Computed values

formula, symmetry, case, functional, remark, result, experimental value
Al2Si2Sr, "P-3m1, #164", "neutral interstitial N atom, 45 atoms/cell", DFT (PBE), -, largest shift of a host atom 0.293 Å, -
B8HfMoZr2, "Pmmm, #47", "neutral Mo-on-Zr antisite (site 1 of 2), 24 atoms/cell", DFT (PBEsol), -, mean outward shift of the defect site's first shell of neighbours -0.028 Å; largest shift of a host atom 0.070 Å, -
V2N (divanadium nitride), "I4_1/amd, #141", "(1 1 0) slab, t_film = 4.2 Å", DFT (PBEsol), -, mean distance to the nearest neighbour 1.886 Å; distance between the film's outermost nuclei 2.866 Å; shortest distance between two atoms 1.840 Å, -
(11-20) 15R-zinc(II) sulfide surface, -, t_film = 5.8 Å, PBE+D3(BJ), doubtful: it includes the strain energy of another functional's geometry, surface energy 0.8 J/m², -
In2YAlN4, P3m1, "neutral In vacancy (site 2 of 2), under +1.5% of biaxial strain in the (0001) plane (on the ordered crystal's own axes), 32-atom cell", DFT (PBE), doubtful, largest spin moment on one atom 0.454 μB, -
(0 0 1) bcc indium surface, -, t_film = 11.2 Å, DFT-LDA, -, work function 4.1 eV, In (I4/mmm): work function 4.16 eV
(1 0 0) CoNiPt surface, "P4/nmm, #129", t_film = 6.6 Å, DFT (PBEsol), -, mean distance to the nearest neighbour 2.414 Å; distance between the film's outermost nuclei 5.204 Å; shortest distance between two atoms 2.308 Å, -
PbSb2Te4, -, "In substituting for Pb in a sheet, 1 in 4", DFT (PBEsol), -, lattice constant a 4.303 Å; height between the outermost atoms 11.08 Å; mean distance from the doped site to its 6 nearest neighbours 3.093 Å; change in area per atom -0.119 %, -
ordered Hf0.5Zr0.5S2, "P2/m, #10", "two-dimensional structure, 1-layer slab", GLLB-SC, -, calculated band gap 2.2 eV, -
B2 AlCo, "Pm-3m, #221", -, DFT (PBEsol), -, volume 11 Å³ per atom, -
CaMg14Nb, P-6m2, "neutral Ca interstitial, 48-atom cell", DFT (PBEsol), -, density of states within about 0.4 eV of the Fermi level 0.592 states/eV per atom, -
Cu, Fm-3m, "(001) surface, 7.3 Å film", DFT (PBE), -, density of states within about 0.2 eV of the Fermi level 0.314 states/eV per atom, -
ordered Sn0.25Si0.25Ge0.5, "R3m, #160", "neutral Ge-on-Si antisite (site 2 of 2), 32 atoms/cell", DFT (PBEsol), -, mean outward shift of the defect site's first shell of neighbours 0.038 Å; largest shift of a host atom 0.038 Å, -
H-lanthanum borate, "P2_1/m, #11", -, r2SCAN meta-GGA, -, calculated smallest direct gap 4.918 eV, -
HgMgSe4Zn2, "Pmm2, #25", -, DFT (PBE), -, volume 26 Å³ per atom, -
Ba2N (dibarium nitride), "R-3m, #166", "(11-20) slab, t_film = 9.8 Å", DFT (PBEsol), -, work function 2.2 eV, -